formula	symmetry	method	volume [A^3/atom]
platinum copper germanide Pt₁₄CuGe	Cmmm, no. 65	r2SCAN	15.2
Zr₃Rh₂PdZnAl₂	Amm2, no. 38	r2SCAN	17.1